{"compound": "zinc-blende copper(I) iodide", "method": "DFT-r2SCAN", "ion-clamped dielectric constant (r²SCAN)": 5.78, "experiment": "electronic permittivity = 5.5 (optical dielectric constant)"}
{"compound": "tetragonal MnPdF3", "space_group": "P4/mmm, tetragonal", "method": "r2SCAN+U", "heat of formation [eV/atom]": -1.82}